Calculated properties

formula  case  functional  remark  C 1s core-electron binding energy (CEBE) relative to that of C with 3 H and one N as bonded neighbors in the free TEMAH molecule [eV]  C 1s binding energy shift excluding final-state screening, with respect to C bonded to 3 H and N in gas-phase TEMAHf [eV]  relaxation contribution to the C 1s chemical shift, referenced to C bonded to 3 H and one N in the free Hf(NEtMe)4 molecule [eV]
α-cristobalite SiO2 (101) with silanol number αOH = 4.9 nm⁻² (single silanols)  C atom (in C6H15HfN2; bonded to 3 H and N; one of 2 alike) of the adsorbed product of the step O-Hf(NEtMe)3* → O-Hf(NEtMe)(NMeCHMe)* + HNEtMe (earlier: Hf(NEtMe)4 binds at O-H and loses NEtMe as HNEtMe), surface concentration Γ = 0.61 nm⁻²  r2SCAN ΔSCF on r2SCAN+rVV10 geometries  not checked against measurements; the product may have lower forms  -0.23  0.12  -0.35